Compound	Symmetry	Case	Theory	Remark	Bulk elastic modulus [GPa]
HfAu4Hg	C2/m	-	r2SCAN meta-GGA	doubtful: it relaxed to a cell whose proportions differ from the given one's by over 8%	117
LiYbSe2	R-3m	on the lattice of LiYbS2	DFT (PBEsol)	-	85
MgLaPd4In2	R-3m	-	MACE-MPA-0 (machine-learned potential)	-	76
Co3Ag3Cu	Cm	-	EAM (force field)	-	137
Y3NiZn2Al3	P-62m	-	MACE-MPA-0 (machine-learned potential)	-	68
TiPt7	Fm-3m	-	EAM (force field)	-	252
HfZrMg4	Immm	-	MACE-MPA-0 (machine-learned potential)	-	57
MoFeIr2	Pmmm	on the lattice of CrFeIr2	DFT (PBEsol)	-	422
Ti6IrNi	Pm-3	-	SevenNet-l3i5 (machine-learned potential)	-	153
K3Mg2F7	I4/mmm	-	PET-MAD-S 1.6 (machine-learned potential)	-	63
CoNiRu	P3m1	-	SevenNet-0 (machine-learned potential)	-	199
CsCl-type PdAl	-	on the lattice of PdGa	HSE06 hybrid DFT	-	142
Mg5CdS2Se4	P1	-	PET-MAD-S 1.6 (machine-learned potential)	-	51
Zr2TiBi	Cmcm	-	PET-MAD-S 1.6 (machine-learned potential)	doubtful: it relaxed to a cell whose proportions differ from the given one's by over 8%	80
KAg2AsO4	I222	-	r2SCAN meta-GGA	-	64
Cu9NTe3	Pm-3m	-	PET-MAD-S 1.6 (machine-learned potential)	-	89
Cs2RbInF6	Fm-3m	-	DFT (PBEsol)	-	33
HfZr5S6	P-62m	-	DFT (PBEsol)	-	130
PuSi3	Pm-3m	-	HSE06 hybrid DFT	not the ground state; doubtful	97
Cu2CdSiTe4	Aem2	-	DFT (PBEsol)	-	53
Mn2FeIr2CoGa2	P-4m2	-	DFT (PBEsol)	-	232
In6Ga2N	Fm-3m	on the lattice of Sc6Ga2N	r2SCAN meta-GGA	-	113
Ni4BPb	P4/mmm	-	HSE06 hybrid DFT	-	153
CoTeBr	P3m1	-	r2SCAN+rVV10	-	33
LuFeC2	P4/nmm	-	r2SCAN meta-GGA	-	150
Fe7Co2Al3	Cm	-	EAM (force field)	-	142
TiFeCoIn	F-43m	-	MACE-MPA-0 (machine-learned potential)	-	136
Nb3CrAl2Si2	P3m1	-	DFT (PBEsol)	-	139
ZrRuFeSn	F-43m	on the lattice of ZrRuFeGe	DFT (PBEsol)	-	304
Nb6Cr5Ni	Immm	-	DFT (PBEsol)	-	218
HfMnAuRh	F-43m	-	r2SCAN meta-GGA	-	165
Ba2MnMoO6	Fm-3m	-	r2SCAN meta-GGA	doubtful	135